DFT results

r2SCAN run on amorphous InGaZnO4 of low density (5.53 g/cm³), O atom (bonded to 1 In, 1 Ga and 1 Zn; 2.68 Å from the defect) at an O vacancy holding two H (charge +2; as one H on metal and a hydroxyl; the missing O was bonded to 1 Ga and 2 Zn; nearest metals Ga at 2.1 Å, Zn at 2.2 Å, Zn at 2.5 Å, Zn at 3.3 Å and Ga at 3.9 Å) (remark: not checked against measurements; a learned potential made the glass; without the cell's charged background, about 0.2 eV higher per unit of positive charge; with the core hole its sign may differ) finished: initial-state O 1s binding energy relative to the average for oxygen in the defect-free film = -0.52 eV, O 1s binding energy shift in the initial-state approximation, relative to the same atom without the defect = -0.05 eV